DFT results

When Ba2HgO2Br2 (space group C2/m) (-1.2% uniaxial strain parallel to [001]) is calculated with SevenNet-l3i5+D3(BJ) (machine-learned potential), the E(ε) − E(0) is 0.479 meV atom⁻¹ and the uniaxial stress σ (positive in tension) is -0.479 GPa.

When Pr2Cu2GeSn (space group P-6m2) is calculated with PBEsol, the magnetic moment is 0.70 μB per atom.